{"formula": "RbB2AsO6", "sg": "R-3", "xc": "r²SCAN", "formation enthalpy [eV/atom]": -2.08}
{"formula": "Tm11S14", "sg": "P-1", "xc": "r²SCAN", "elastic shear modulus [GPa]": 50, "elastic modulus [GPa]": 123}
{"formula": "C49-titanium disilicide (151)", "xc": "r²SCAN", "work function [eV]": 4.38, "experiment": "TiSi2 (Fddd): work function = 4 eV"}
{"formula": "tetragonal TiSnO3", "xc": "r²SCAN", "maximum thickness-extensional electromechanical coupling k_t² [%]": 34.6, "largest d33 over all crystal orientations [pC/N]": 73.7, "maximum longitudinal piezoelectric stress coefficient [C/m²]": 4.39, "max. clamped-film piezoelectric constant e31,f [C/m²]": 3.77, "maximum piezoelectric voltage constant g33 [mV m/N]": 186.1, "largest ratio of the squared effective piezoelectric coefficient e31,f to the absolute permittivity [GPa]": 28.9}
{"formula": "zirconium carbosulfide MAX phase", "xc": "r²SCAN", "300 K resistivity of 8-nm-wide square nanowires from r2SCAN, corrected for spin-orbit interaction where applicable [uOhm cm]": 37.5, "r2SCAN Drude scattering time τ of electrons at room temperature, including any SOC correction [fs]": 28.5, "ρph(77 K) from Ziman's formula (r2SCAN, with any SOC correction) [uOhm cm]": 1.32, "r2SCAN plasma energy including any spin-orbit correction [eV]": 3.27, "phonon-limited TCR at room temperature (r2SCAN, including any SOC correction) [% per K]": 0.435, "resistivity anisotropy ρ_max/ρ_min (r2SCAN, with any spin-orbit correction)": 2.02}
{"formula": "KNbS2", "sg": "R3m", "xc": "self-consistent phonons (a learned potential corrected by r2SCAN, on DFT's structure as the potential relaxed it when warm)", "lowest temperature of dynamical stability from SCPH with an r2SCAN-corrected MLIP [K]": 0.0, "SCPH anharmonicity σ at room temperature excluding zero-point fluctuations (interatomic potential corrected to the r2SCAN level)": 0.16, "static frequency of the softest cell-doubling mode at room temperature (SCPH, r2SCAN-corrected potential) [1/cm]": 54, "static frequency of the lowest-lying zone-centre optic mode at room temperature by SCPH with an interatomic potential corrected to the r2SCAN level [1/cm]": 113, "SCPH static frequency of the lowest Γ-point optical mode (if polar) at room temperature with an r2SCAN-corrected MLIP [1/cm]": 113, "lowest static phonon frequency in the supercell at room temperature (SCPH, r2SCAN-corrected potential) [1/cm]": 54}
{"formula": "Cd2InPS2", "sg": "Cmc21", "case": "temperature: 300", "xc": "Boltzmann equation in PET-MAD, on a structure that the potential relaxed and DFT didn't", "wave-like tunneling fraction of κL at room temperature from the Boltzmann transport equation with a machine learning potential [%]": 1.00, "relative contribution of four-phonon processes to the scattering of heat-carrying modes at room temperature, from the Boltzmann transport equation with a machine-learned potential [%]": 25.0, "phonon mean-free-path at a normalised accumulated thermal conductivity of 0.5 at room temperature (Peierls–Boltzmann equation, ML interatomic potential) [nm]": 185.1, "BTE-calculated a-axis lattice thermal conductivity κL at room temperature using a machine learning potential (MLP) [W/(m·K)]": 8.69, "lattice thermal conductivity κb at room temperature from BTE calculations with an ML potential [W/(m·K)]": 10.89, "lattice thermal conductivity along [001] at room temperature obtained by solving the BTE with MLIP force constants [W/(m·K)]": 12.45}
{"formula": "Nb2OF4", "sg": "Im-3m", "xc": "a learned potential, on a structure that the potential relaxed and DFT didn't", "MLIP-relaxed volume (no DFT relaxation) [Å^3/atom]": 12.36, "MLFF formation energy E_form of the MLFF-optimised structure without DFT re-optimisation [eV/atom]": -2.619, "machine-learned force field energy above the hull of competing phases (MLFF-optimised geometry, not optimised by DFT) [meV per atom]": 271}